amorphous In-Ga-Zn-O (In:Ga:Zn = 2:2:1), O atom (bonded to 2 In and 2 Ga; 3.96 Å from the defect) at interstitial H (charge -1; as H on metal; nearest metals Ga at 1.7 Å, Zn at 1.8 Å, Zn at 2.7 Å, Ga at 3.0 Å and Ga at 3.1 Å)
functional: DFT-r2SCAN
remark: such values missed their lab check; a learned potential made the glass; usually not the lowest form at this charge
¹⁷O quadrupole coupling constant (C_Q): -2.33 MHz
ηQ: 0.63

ZnS [P63mc], I3 (T2) stacking fault on (0001)
functional: DFT-r2SCAN
normal displacement across the fault (positive for expansion): -0.018 Å
fault-induced potential step ΔV (electron potential energy), crossing towards the cation face: -0.022 eV

short-circuited Rh(001)/KNbO₃(001)/Rh(001) capacitor with a tetragonal P4mm film, 17 cation planes thick, ending in KO, fcc Rh strained to fit the film, abrupt single-domain model
functional: PBEsol with a finer k-mesh on r²SCAN+rVV10 geometries
remark: the same calculation in r2SCAN+rVV10 missed its lab check; a band edge is near the Fermi level in r2SCAN+rVV10, so carriers may spill into the film; includes any change in the interface's bonding
Φn(P away from electrode) − Φn(P toward electrode): 0.56 eV

removal of one chlorine atom from an isolated NbF₂Cl molecule to leave NbF₂
functional: B2GP-PLYP-D3(BJ)//ωB97X-D3(BJ)
remark: not checked against measurements
ΔE_diss(0 K): 4.38 eV

gas-phase reaction Co2(CO)8 → 2 Co(CO)4
functional: a collision-limit estimate on PBE0-D3(BJ)
remark: not checked against measurements; the dimer is a loose pair
upper-bound log10 k(p→∞) at 200 °C, with k in s⁻¹: 11.7

pristine Mo(110), S atom (bonded to 3 O and C) of intact adsorbed MeSO3H, adsorption density 0.89 nm⁻²
functional: RPBE ΔSCF on r²SCAN+rVV10 geometries
remark: its lab check passed, but had no case like this; at best metastable, as a reacted form is lower
S 2p3/2 core-level binding energy relative to EF (calibrated against one experimental peak): 169.19 eV

substitutional Mo at the S site in a freestanding 2H-MoS₂ monolayer under a tensile biaxial strain of 4%
functional: r²SCAN+rVV10
remark: such values missed their lab check
(0/+) thermodynamic transition level above the valence band edge: -0.26 eV
(0/+) thermodynamic transition level below the conduction band edge: 1.14 eV
vacuum-referenced (+1/0) charge transition level: -6.17 eV
(-/0) thermodynamic transition level above the valence band edge: 0.90 eV
(-/0) thermodynamic transition level below the conduction band edge: -0.02 eV
vacuum-referenced (0/-1) charge transition level: -5.00 eV

amorphous oxide of In and Ga in the atomic ratio 3:1, In atom (bonded to 6 O; 3.85 Å from the defect) at interstitial H (charge -1; as a hydroxyl; nearest metals In at 2.6 Å, In at 2.6 Å, In at 3.2 Å, Ga at 3.2 Å and In at 3.3 Å)
functional: DFT-r2SCAN
remark: such values missed their lab check, which had only other elements; a learned potential made the glass; it may ionize in a larger cell; metals trap two of the electrons, and in HSE06 such forms are almost never as stable as charge +1
¹¹⁵In nuclear quadrupole coupling constant (C_Q): -116 MHz
ηQ: 0.51